Within RPBE//rev-vdW-DF2, the reaction HCOOH* → HCO* + OH* on Ru(0001) precovered with 1.3 PhEt per nm² (1.59 nm² cell, PhEt: ethylbenzene) (remark: not checked against measurements; an adsorbed state may be short-lived) is found to have a reaction energy (each species adsorbed separately) of -0.26 eV.
The reaction Ru(C6H6)(chd·H)* + H2 → RuH(C6H6)* + chd·H2 on amorphous SiO2 with 4.1 OH per nm², carrying the product of O-H* + Ru(C6H6)(chd) → O-Ru(C6H6)(chd·H)* (A = 1.45 nm² per cell) was studied in rev-vdW-DF2//r²SCAN+rVV10 (remark: not checked against measurements; one patch of a glass that a learned potential made; the precursor's own reaction is doubtful; the reference surface relaxed to a lower form; the slab has a lower form), where its reaction energy (from the separated reactants to the adsorbed products) equals 0.50 eV, its reaction energy (from the separated reactants to the separated products) equals 1.02 eV and its desorption energy of the gaseous product equals 0.51 eV.
the reaction of adsorbed MoO2I2 with adsorbed AlH2 to form adsorbed AlH2I and MoO2I on Mo(110) was studied in RPBE//rev-vdW-DF2 (remark: this method puts whole depositions too far uphill; a bond is so stretched that an adsorbate may be little more than its pieces), where its reaction energy (each species adsorbed separately) equals -0.15 eV.
Within r²SCAN+rVV10, the reaction H* + H* → H2(g) (recombinative desorption) at neighbouring atoms of two dimers in one row (Si-H and Si-H) on otherwise adsorbate-free Si(001) 2×1 surface with one Ga atom in the subsurface directly under the adsorption site (A = 2.36 nm² per surface cell) (remark: not checked against measurements; a bare dimer is flat rather than buckled in some state; other bonds change too) is found to have a reaction energy (to the separated products) of 1.96 eV.
Within rev-vdW-DF2, the reaction Ir(Cp)* → Ir* + (Cp)* on Ir(211) (remark: this method puts whole depositions too far uphill) is found to have a reaction energy (each species adsorbed separately) of -0.03 eV.
Within rev-vdW-DF2, the decomposition of surface-bound Rh(CH2CHCH2)2 to surface-bound Rh(CH2CHCH2)(CH2CHCH) and hydrogen adatom on Rh(211) (remark: this method puts whole depositions too far uphill) is found to have a reaction energy (each species adsorbed separately) of -0.25 eV.
the step in which adsorbed CH3CCH2 and adsorbed O react to give adsorbed CH3CCH and adsorbed OH on W(110) was studied in rev-vdW-DF2 (remark: not checked against measurements), where its reaction energy (each species adsorbed separately) equals -0.08 eV.
surface decomposition of RuH2* to RuH* + H* on the Al termination of RuAl(100) was studied in optB88-vdW//rev-vdW-DF2 (remark: this method puts whole depositions too far uphill), where its reaction energy (each species adsorbed separately) equals 0.78 eV.
Within rev-vdW-DF2, the cleavage of adsorbed Si3H8 into adsorbed SiH3SiHSiH3 and one H adatom on the Si-terminated (021) face of TiSi2 in the C49 structure (lattice constants ordered a < c < b) (remark: not checked against measurements; an adsorbate has partly split) is found to have a reaction energy (each species adsorbed separately) of -0.81 eV.
The etch step F2(g) → F (on a further H) + F (on a further Si), with the surface's Si-H parted, which frees HF (the first reaction of F2 near the Si-H end group's bond of (*Si)3SiH) on Si(111) covered by 1 ML H (one per top Si atom) (surface area of 1.15 nm² per cell) was studied in r²SCAN+rVV10 (remark: not checked against measurements), where its reaction energy (from the separated reactants to the product) equals -6.79 eV.